Calculated properties

Within r2SCAN+rVV10, HfCl4 adsorbed on a full inhibitor layer of butyl(dimethylamino)dimethylsilane (bound by SiMe2(nBu)(NMe2) → SiC8H20N* + ½ H2; 1.3 per nm²) on clean copper (111) surface (1.48 nm² supercell) (remark: it binds more strongly between the inhibitors) is found to have a shortest distance from the molecule's Cl to the surface's Cu of 3.29 Å, a height of the precursor's Hf above the undisturbed layer's top heavy atom of 0.8 Å and a net Bader charge of the adsorbed molecule of -0.04 e.